Simulation summary

1. trigonal divanadium nitride [P3̄1m, no. 162], one F atom captured by the N monovacancy, the lowest of the inequivalent N sites: r²SCAN+rVV10 on rescaled r²SCAN geometries (remark: not checked against measurements) log10 of the vacancy concentration per host atom required to trap 50% of the F at 100 °C -14.4, log10 of the vacancy concentration per host atom required to trap 50% of the F at 400 °C -8.3, log10 of the vacancy concentration per host atom required to trap 50% of the F at 800 °C -5.5
2. MoP [P-6m2], F trapped at a vacancy of Mo: r²SCAN+rVV10 on rescaled r²SCAN geometries (remark: not checked against measurements) log10 of the vacancy concentration per host atom required to trap 50% of the F at 100 °C -28.1, log10 of the vacancy concentration per host atom required to trap 50% of the F at 400 °C -16.1, log10 of the vacancy concentration per host atom required to trap 50% of the F at 800 °C -10.5